Computed values

| Crystal | Symmetry | System | Functional | Remark | Result |
|---|---|---|---|---|---|
| C | Fd-3m | O on C's site next to O on C's site, charge -1, spin 1/2, about Cs symmetry, nucleus: O with 2 C at 1.37 Å, part of the defect, 2.61 Å from the atom with the most spin | r2SCAN on HSE06 geometries | in a test radical the isotropic part was over 25% off the all-electron value | ¹⁷O hyperfine coupling (A_xx + A_yy + A_zz)/3 6.51 MHz; anisotropic ¹⁷O hyperfine coupling constant b (A∥ = a + 2b) -5.56 MHz |
| reaction of the HF2⁻ anion with Sn(OH)2F–OSn(OH)3 (model compound for SnO2) that cleaves the Sn–O linkage in water | - | 3 further explicit waters, etchant at 1 mol/L, a path on which the metal first binds the new group | ωB97M-V/SMD//B3LYP-D4 | this method missed its lab check; includes the metal's uptake of water; the metal may hold too few waters; forms with a further bridge, which can be much lower, were left out | Gibbs free energy of the reactant complex relative to the separated reactants at 25 °C -104.9 kJ/mol; activation free energy ΔG‡ from the isolated reactants to TS1 at 25 °C (H transfer with formation of the Sn-F bond) -87.2 kJ/mol; relative Gibbs energy of intermediate 1 (bond intact, new group other than H2O on the metal center, 25 °C, separated reactants = 0) -133.7 kJ/mol; free energy of the Sn–F bond-forming/H-transfer transition state TS2 at 25 °C relative to the reactants at infinite separation -95.2 kJ/mol; relative free energy of the bond-intact second intermediate bearing a new non-aqua ligand on the metal (25 °C, sum of isolated reactants set to zero) -174.9 kJ/mol; Gibbs energy of the third transition state relative to the separated reactants (Sn-O forms and Sn-O breaks, 25 °C) -97.5 kJ/mol |